DFT results

harmonic transition-state theory on r²SCAN+rVV10//rev-vdW-DF2 run on C5H6(ad) → C5H5(ad) + H(ad) on the (10-11) facet of Ru (remark: the same calculation in rev-vdW-DF2 missed its lab check on barriers) finished: log₁₀ of the forward rate constant k_f (s⁻¹) at 200 °C = 10.8, log₁₀ of the forward rate constant k_f (s⁻¹) at 300 °C = 11.3, log₁₀ of the forward rate constant k_f (s⁻¹) at 400 °C = 11.6, log10 of the reverse rate constant in s⁻¹ at 300 °C, per site at unit coverages = 4.0, log10 of the reactive sticking coefficient at 300 °C = 0.0
harmonic transition-state theory on RPBE//rev-vdW-DF2 run on reaction MoCpN(CO)2* → MoCpN(CO)* + CO* on Mo(110) finished: log₁₀ of the forward rate constant k_f (s⁻¹) at 200 °C = 3.0, log₁₀ of the forward rate constant k_f (s⁻¹) at 300 °C = 4.9, log₁₀ of the forward rate constant k_f (s⁻¹) at 400 °C = 6.1, log10 of the reverse rate constant in s⁻¹ at 300 °C, per site at unit coverages = 6.2
harmonic transition-state theory on r²SCAN+rVV10//rev-vdW-DF2 run on surface reaction CH3CH2C(O)CHCHC(ads) + O(ads) → CH3CHC(O)CHCHC(ads) + OH(ads) on Rh(211) (remark: the same calculation in rev-vdW-DF2 missed its lab check on barriers; the slab's lower magnetic state isn't used) finished: log10 of the forward rate coefficient in s⁻¹ per surface site at 200 °C, for unit coverages of the reactants = 3.0, log10 of the forward rate coefficient in s⁻¹ per surface site at 300 °C, for unit coverages of the reactants = 4.8, log10 of the forward rate coefficient in s⁻¹ per surface site at 400 °C, for unit coverages of the reactants = 6.1, log10 of the reverse rate constant in s⁻¹ at 300 °C, per site at unit coverages = 0.1